- TiVAl2, (100) film, about 8 Å thick ({110} on the underlying tetragonal axes), with Tl for the outermost Al: LDA (remark: doubtful) magnetization M 0.00 μB per atom